First-principles data

| Compound | Case | Theory | Remark | Result |
|---|---|---|---|---|
| H diffusion along the coincidence interface of Cu(111) with C-terminated 3C-SiC(-1-1-1) | matched at 13:9 surface cells, rotated by 13.9°, SiC strained by -1.4% and -1.4% | RPBE | the same calculation in r2SCAN missed its lab check; an idealized interface | segregation energy from its most stable site in bulk Cu (negative if bound) -0.60 eV |
| Mg at the fcc Cu Σ7 (111) twist GB | 0.86 solute atoms per nm² | PBEsol | the same calculation in r2SCAN missed its lab check | segregation energy from its most stable site in bulk Cu (negative if bound) (most stable site) -0.22 eV |
| interfacial diffusion of Cr at the Cu(111)/β-Si3N4(0001) coincidence interface | matched at 9:1 surface cells, rotated by 0°, Si3N4 strained by -0.3% and -0.3% | RPBE | the same calculation in r2SCAN missed its lab check; an idealized interface | segregation energy from its most stable site in bulk Cu (negative if bound) -0.59 eV |